{"formula": "orthorhombic Ti₄CoGa₃", "sg": "Pmm2, No. 25", "xc": "r²SCAN", "gallium 4p occupation number per atom": 2.5, "normalized first moment of the occupied Ga 4p projected density of states about EF [eV]": -3.02}
{"formula": "Sc3Ni8Sn", "sg": "R3m", "xc": "r²SCAN", "scandium 3d occupation number per atom": 2.0, "normalized first moment of the occupied Sc 3d projected density of states about EF [eV]": -2.40, "nickel 3d occupation number per atom": 8.9, "normalized first moment of the occupied Ni 3d projected density of states about EF [eV]": -2.03, "tin 5s occupation number per atom": 1.4, "normalized first moment of the occupied Sn 5s projected density of states about EF [eV]": -8.47}
{"formula": "tetragonal TiPd₅Sb", "sg": "P4/mmm, No. 123", "xc": "r²SCAN", "titanium 3d occupation number per atom": 2.6, "normalized first moment of the occupied Ti 3d projected density of states about EF [eV]": -3.03, "palladium 4d occupation number per atom": 9.3, "normalized first moment of the occupied Pd 4d projected density of states about EF [eV]": -3.66, "antimony 5s occupation number per atom": 1.6, "normalized first moment of the occupied Sb 5s projected density of states about EF [eV]": -10.27}
{"formula": "orthorhombic K₂ZrTeSe₂", "sg": "Cmcm, No. 63", "xc": "r2SCAN+rVV10", "potassium 3p occupation number per atom": 6.0, "occupied K 3p band centre relative to the VBM [eV]": -14.02, "zirconium 4d occupation number per atom": 2.8, "tellurium 5s occupation number per atom": 1.8, "occupied Te 5s band centre relative to the VBM [eV]": -9.87, "tellurium 5p occupation number per atom": 4.8}
{"formula": "cubic Pd₂Sc₂O₇", "sg": "Fd3̄m, No. 227", "xc": "r²SCAN", "palladium 4d occupation number per atom": 7.8, "occupied Pd 4d band centre relative to the VBM [eV]": -3.38, "scandium 3d occupation number per atom": 1.1, "occupied Sc 3d band centre relative to the VBM [eV]": -2.77, "oxygen 2p occupation number per atom": 4.9, "occupied O 2p band centre relative to the VBM [eV]": -2.74}
{"formula": "monoclinic KHgAsSe₃", "sg": "P2₁/m, No. 11", "xc": "r2SCAN+rVV10", "potassium 3p occupation number per atom": 6.0, "occupied K 3p band centre relative to the VBM [eV]": -13.70, "mercury 5d occupation number per atom": 10, "occupied Hg 5d band centre relative to the VBM [eV]": -6.55, "arsenic 4s occupation number per atom": 1.9, "occupied As 4s band centre relative to the VBM [eV]": -10.02}
{"formula": "LaScZnGa", "sg": "F-43m", "xc": "r²SCAN", "lanthanum 5d occupation number per atom": 2.8, "normalized first moment of the occupied La 5d projected density of states about EF [eV]": -2.06, "lanthanum 4f occupation number per atom": 0.2, "normalized first moment of the occupied La 4f projected density of states about EF [eV]": -0.98, "scandium 3d occupation number per atom": 1.7, "normalized first moment of the occupied Sc 3d projected density of states about EF [eV]": -1.33}
{"formula": "monoclinic C₆H₄BrNO₂Pb", "sg": "C2/c, No. 15", "xc": "r2SCAN+rVV10", "nitrogen 2p occupation number per atom": 3.5, "occupied N 2p band centre relative to the VBM [eV]": -4.51, "hydrogen 1s occupation number per atom": 0.7, "occupied H 1s band centre relative to the VBM [eV]": -5.87, "lead 6s occupation number per atom": 1.9, "occupied Pb 6s band centre relative to the VBM [eV]": -5.77}
{"formula": "Y5Ga2Te", "sg": "I4/mcm", "xc": "r²SCAN", "tellurium 5s occupation number per atom": 1.6, "normalized first moment of the occupied Te 5s projected density of states about EF [eV]": -12.61, "tellurium 5p occupation number per atom": 4.4, "normalized first moment of the occupied Te 5p projected density of states about EF [eV]": -4.49}
{"formula": "monoclinic LaMnPoO₆", "sg": "C2/c, No. 15", "xc": "r2SCAN+U", "lanthanum 5d occupation number per atom": 1.0, "occupied La 5d band centre relative to the VBM [eV]": -3.81, "lanthanum 4f occupation number per atom": 0.2, "occupied La 4f band centre relative to the VBM [eV]": -2.76, "manganese 3d occupation number per atom": 4.9, "occupied Mn 3d band centre relative to the VBM [eV]": -3.81}
{"formula": "monoclinic ScTi₅N₄", "sg": "C2/m, No. 12", "xc": "r²SCAN", "scandium 3d occupation number per atom": 1.7, "normalized first moment of the occupied Sc 3d projected density of states about EF [eV]": -3.89, "titanium 3d occupation number per atom": 2.6, "normalized first moment of the occupied Ti 3d projected density of states about EF [eV]": -2.42, "nitrogen 2p occupation number per atom": 4.2, "normalized first moment of the occupied N 2p projected density of states about EF [eV]": -5.13}
{"formula": "tetragonal Pt₁₂ZnIn₃", "sg": "P4/mmm, No. 123", "xc": "r²SCAN", "platinum 5d occupation number per atom": 9.0, "normalized first moment of the occupied Pt 5d projected density of states about EF [eV]": -3.17, "zinc 3d occupation number per atom": 10, "normalized first moment of the occupied Zn 3d projected density of states about EF [eV]": -7.03, "indium 5s occupation number per atom": 1.2, "normalized first moment of the occupied In 5s projected density of states about EF [eV]": -6.44}